{"formula": "the gas-phase reaction [TiEt4]2 → 2 TiEt4", "xc": "ωB97M-V//PBE0-D3(BJ)", "remark": "not checked against measurements; the dimer is a loose pair", "heat of dissociation at 298 K [kJ mol⁻¹]": 20.8, "reaction free energy at 298 K and 1 bar [kJ mol⁻¹]": -39, "reaction free energy at 500 K and 1 bar [kJ mol⁻¹]": -85, "reaction free energy at 700 K and 1 bar [kJ mol⁻¹]": -130}
{"formula": "gaseous [ZnI2]2", "xc": "PBE0-D3(BJ)", "smallest Zn-I interatomic distance, central atom to ligand [Å]": 2.427, "longest center-to-ligand Zn-I distance [Å]": 2.607, "IAO net atomic charge on the central zinc atom [e]": 1.19, "QTAIM atomic charge q(Zn) at the central atom [e]": 0.82, "M–M distance, where M is the central atom [Å]": 3.350}
{"formula": "amorphous Ga-Zn oxide (Ga:Zn = 1:5)", "case": "O atom (neighbours Ga at 1.88 Å (which has 4 O), Ga at 1.89 Å (4 O), Zn at 2.06 Å (3 O), Zn at 2.31 Å (4 O); 3.66 Å from the defect) at an O vacancy holding one H (charge 0; as H on metal; the missing O was bonded to 1 Ga and 3 Zn; nearest metals Ga at 1.6 Å, Zn at 2.0 Å, Zn at 2.1 Å, Zn at 2.8 Å and Ga at 3.2 Å)", "xc": "r²SCAN", "remark": "not checked against measurements; a learned potential made the glass; this form is never the stable one in HSE06", "isotropic component of the ¹⁷O hyperfine tensor [MHz]": -48.6, "smallest-magnitude principal component of the oxygen-17 hyperfine interaction [MHz]": -42.5, "¹⁷O hyperfine tensor eigenvalue of second-largest magnitude [MHz]": -42.7, "largest-magnitude principal value of the ¹⁷O hyperfine tensor [MHz]": -60.6}
{"formula": "clean (111) surface of copper", "case": "reaction [C6H6N]* + RuCp2 → C5H5* + [C6H6N]Ru(C5H5) (RuCp2 = bis(cyclopentadienyl)ruthenium) at a full inhibitor layer of aniline (bound by aniline → C6H6N* + ½ H2; 5.4 per nm²), 1.48 nm² cell", "xc": "r2SCAN+rVV10", "remark": "not checked against measurements; a higher saddle may lie on the way; a surface atom is drawn up, over an unknown barrier; an inhibitor lifts off the surface, over an unknown barrier; from a constrained structure, not a true saddle; includes a rearrangement of the surface; the products lie above the transition state; the top may be a constrained point on the way into the layer", "TS energy relative to separated reactants [eV]": 3.36}
{"formula": "cleavage of the TiCl3–SiH3 bond in gas-phase Ti(SiH3)Cl3", "xc": "CCSD(T)//ωB97X-D3(BJ)", "remark": "not checked against measurements; some of this molecule's thresholds have a large triples correction", "bond dissociation energy at 0 K [eV]": 1.82}
{"formula": "polar o-HfO2 with 6.25% of the cations replaced by Gd and 1.56% of the O sites left vacant as compensation", "case": "stress-free, one quasi-random Hf30Gd2O63 cell, uniform polarization reversal through the tetragonal structure", "xc": "DFT-LDA", "remark": "the same calculation in r2SCAN+rVV10 missed its lab check; the tetragonal structure is distorted; real films switch at far lower fields", "Ec (intrinsic, max. path slope, forward) [MV/cm]": 15.2, "intrinsic coercive field from the maximum slope of the switching path, backward [MV/cm]": 11.4}
{"formula": "an adlayer of N(CH3)2 on Si-terminated Mo3Si(110)", "case": "1.35 nm² cell", "xc": "RPBE//rev-vdW-DF2", "remark": "not checked against measurements", "Ē_f per adsorbate (θ = 0.7 nm⁻², zero of energy: CH4(g), NH3(g), H2(g)) [eV]": 2.15, "Ē_f per adsorbate (θ = 1.5 nm⁻², zero of energy: CH4(g), NH3(g), H2(g)) [eV]": 2.16, "Ē_f per adsorbate (θ = 2.2 nm⁻², zero of energy: CH4(g), NH3(g), H2(g)) [eV]": 2.18, "Ē_f per adsorbate (θ = 3.0 nm⁻², zero of energy: CH4(g), NH3(g), H2(g)) [eV]": 2.19, "Ē_f per adsorbate (θ = 3.7 nm⁻², zero of energy: CH4(g), NH3(g), H2(g)) [eV]": 2.35, "Ē_f per adsorbate (θ = 4.4 nm⁻², zero of energy: CH4(g), NH3(g), H2(g)) [eV]": 2.49}
{"formula": "gaseous Ta(O)Me3", "case": "name: trimethyloxotantalum", "xc": "binary-encounter-Bethe (BEB) theory on Hartree-Fock orbitals with an ωB97M-V threshold", "remark": "not checked against measurements; Hartree-Fock's electronic state may differ from DFT's", "total electron ionization (EI) cross-section maximum [Å²]": 14.6, "position of the maximum in the electron ionisation cross-section [eV]": 76}
{"formula": "an O vacancy with added 2 F near the interface of amorphous HfO2 on amorphous In2O3", "case": "2.0 Å into the amorphous HfO2 from interface 1", "xc": "HISS", "remark": "one site in one model; shallow levels aren't counted", "stable charge state at the a-In2O3 VBM [e]": 1, "stable charge state at the CBM of amorphous In2O3 [e]": 0.00}
{"formula": "Si(110)/SiO2/HfO2 system", "case": "Si dangling bond (backed by three Si, a centre of the Pb family) near the interface, 0.9 Å into the Si from interface 4, the lower (110) face of Si against SiO2", "xc": "TASK", "remark": "one site in one model; one charge is only metastable; the same calculation in HSE06 failed its lab check", "energy of the +1/0 charge transition level above the valence-band maximum of silicon [eV]": -0.14}
{"formula": "non-crystalline InGaZnO4 formed by cooling at 3 kelvin per picosecond", "case": "O atom (bonded to 2 Ga and 1 Zn; 3.10 Å from the defect) at interstitial H (charge +1; as a hydroxyl; nearest metals Ga at 2.3 Å, Zn at 2.4 Å, Zn at 2.5 Å, Ga at 2.6 Å and Zn at 3.2 Å)", "xc": "r²SCAN", "remark": "such values missed their lab check; a learned potential made the glass", "¹⁷O NMR quadrupolar coupling parameter C_Q [MHz]": 4.65, "EFG tensor asymmetry": 0.16}
{"formula": "tetragonal (P42/nmc) ZrO2 with Bi on 6.25% of the cation sites and compensating vacancies on 1.56% of the O sites", "case": "stress-free, one quasi-random Zr30Bi2O63 cell", "xc": "DFT-LDA", "remark": "not checked against measurements", "mean electronic dielectric constant": 5.71}